Computed values

formula & symmetry & case & method & remark & result & expt. \\
\hline
monoclinic SrFeVF10 & Pc & - & r²SCAN & - & maximum site-projected spin moment 3.470 μ_B & - \\
CeTe3 & - & 2D sheet & LDA & - & maximum site-projected spin moment 0.649 μ_B & - \\
tetragonal Y4Co2NiAl16 & P4/mmm & - & PBE & - & maximum site-projected spin moment 0.000 μ_B & - \\
orthorhombic HfV2O6 & C222 & - & PBE & doubtful & maximum site-projected spin moment 0.713 μ_B & - \\
cubic CoTiF6 & Fm-3m & under biaxial strain of -4.5% in the (001) plane, other dimensions fixed & r²SCAN & not the ground state & maximum site-projected spin moment 2.551 μ_B; mean biaxial stress (tension positive) -16.69 GPa & - \\
monoclinic Ba2Mn3Pd7O14 & C2/m & - & r²SCAN & - & maximum site-projected spin moment 4.380 μ_B & - \\
tetragonal WVO4 & P-421m & - & HSEsol & - & maximum site-projected spin moment 1.106 μ_B & - \\
rhombohedral NbV2MoO6 & R3 & - & PBEsol & doubtful & maximum site-projected spin moment 1.572 μ_B & - \\
orthorhombic Ti3VO8 & Cmmm & biaxially strained by +2.4% in the (001) plane & TPSS & - & maximum site-projected spin moment 0.853 μ_B & - \\
rhombohedral TiBiSc2O6 & R3 & using the TiBiFe2O6 cell parameters & PBE & - & maximum site-projected spin moment 0.166 μ_B & - \\
orthorhombic MnTiO2Br2 & Pmm2 & biaxially strained by +2% in the (001) plane & vdW-DF & - & maximum site-projected spin moment 4.460 μ_B & - \\
Mg3FeF8 & Cmmm & - & PBEsol+U & - & maximum site-projected spin moment 3.811 μ_B & - \\
hexagonal CrNiSb & P-62m & under biaxial strain of +1% in the (0001) plane, other dimensions fixed & PBEsol & - & maximum site-projected spin moment 3.121 μ_B; energy difference ΔE with respect to the unstrained lattice 2.248 meV atom⁻¹; mean biaxial stress (tension positive) 2.502 GPa & - \\
EuPbS2 & R-3m & - & PBEsol & - & maximum site-projected spin moment 6.570 μ_B & - \\
Sc2BiFeO6 & Cm & +2% biaxial strain in the (001) plane & PBE+U & - & maximum site-projected spin moment 3.761 μ_B & - \\
rhombohedral Li3Fe3PdO8 & R-3m & biaxially strained by -0.8% in the (0001) plane & AM05+U & - & maximum site-projected spin moment 4.271 μ_B & - \\
rhombohedral AlFeO3 & R3c & - & HSE06 & not the ground state & maximum site-projected spin moment 4.222 μ_B & - \\
cubic Bi2RuAlO6 & Fm-3m & - & PW91 & doubtful & maximum site-projected spin moment 0.457 μ_B & - \\
Na5CoSO2 & P4/mmm & - & PBE & - & maximum site-projected spin moment 1.757 μ_B & - \\
hexagonal MnTe & P63/mmc & under +0.75% shear between [0001] and [1-100] & rSCAN & - & maximum site-projected spin moment 4.014 μ_B & unstrained MnTe (NiAs type, P63/mmc): ordered moment = 5 μB (for Mn) \\
tetragonal In2MnSnTe4 & I-42m & biaxially strained by +0.8% in the (001) plane & LDA & - & maximum site-projected spin moment 3.947 μ_B & - \\
rhombohedral MnSiO3 & R-3 & - & PBEsol & - & maximum site-projected spin moment 4.346 μ_B & - \\
hexagonal Na6MnO4 & P63mc & - & HSE06 & - & maximum site-projected spin moment 3.858 μ_B & - \\
cubic La2MnSnO6 & Fm-3m & under 10 GPa pressure & r²SCAN & - & maximum site-projected spin moment 3.772 μ_B & - \\
VOBr & - & sheet, -0.75% biaxial strain in its plane & r²SCAN & - & maximum site-projected spin moment 1.881 μ_B & - \\
hübnerite (MnWO4) & - & moments aligned ferromagnetically & TPSS & - & maximum site-projected spin moment 3.992 μ_B & MnWO4 (P2/c): ordered moment = 4.42 μB (for Mn) \\
orthorhombic CaFeOS & Cmc21 & biaxially strained by -1% in the (001) plane & PBE & - & maximum site-projected spin moment 2.994 μ_B; energy difference ΔE with respect to the unstrained lattice 1.267 meV atom⁻¹; mean biaxial stress (tension positive) -1.143 GPa & - \\
triclinic Cs4SrCo3F12 & P1 & - & r²SCAN & - & maximum site-projected spin moment 2.760 μ_B & - \\
α-MoCl3 & - & - & LDA & - & maximum site-projected spin moment 1.529 μ_B & - \\
orthorhombic KBa2Co3O6 & Fmm2 & - & PBE+U & - & maximum site-projected spin moment 1.730 μ_B & - \\
trigonal Hf3VS8 & P-3m1 & biaxially strained by -1% in the (0001) plane & rVV10 & - & maximum site-projected spin moment 1.049 μ_B; energy difference ΔE with respect to the unstrained lattice 2.029 meV atom⁻¹; mean biaxial stress (tension positive) -1.546 GPa & - \\
tetragonal LiCo4PBi2 & P4/mmm & - & PBEsol & - & maximum site-projected spin moment 0.094 μ_B & - \\